{"formula": "Pd2Si", "sg": "P-62m", "case": "compare: elements", "xc": "LDA", "LDA-calculated energy gap [eV]": 0.00, "measured": "band gap = 0 eV (a metal, no gap)"}